CuErBaTe2Se in #63 was studied in r2SCAN+rVV10, where its mean atomic volume equals 28.3 Å^3/atom.
Within r2SCAN+rVV10, RbLi2VSe4 in I-42m is found to have a mean atomic volume of 26.3 Å^3/atom.
Within DFT (r2SCAN), Ga5La4Ca in #123 is found to have a mean atomic volume of 26.4 Å^3/atom.
Ga3Rh4Y2Ge in #115 was studied in DFT (r2SCAN), where its mean atomic volume equals 17.7 Å^3/atom.
Within DFT (r2SCAN), BiZnAu5 in #123 is found to have a mean atomic volume of 19.9 Å^3/atom.
Within DFT (r2SCAN), OsBaKO4 in #107 is found to have a mean atomic volume of 14.8 Å^3/atom.
BiYCeO2 in #107 was studied in DFT (r2SCAN), where its mean atomic volume equals 20.9 Å^3/atom.
AlCu4Zr in #216 was studied in DFT (r2SCAN), where its mean atomic volume equals 13.8 Å^3/atom.
Within DFT (r2SCAN), PuNa2O2Cl4 in #12 is found to have a mean atomic volume of 23.3 Å^3/atom.
Within r2SCAN+rVV10, AgBa3O in #12 is found to have a mean atomic volume of 37.5 Å^3/atom.
Within DFT (r2SCAN), Al4AgSr3 in #59 is found to have a mean atomic volume of 28.8 Å^3/atom.
Cs2LiCmI6 in #225 was studied in r2SCAN+rVV10, where its mean atomic volume equals 42.6 Å^3/atom.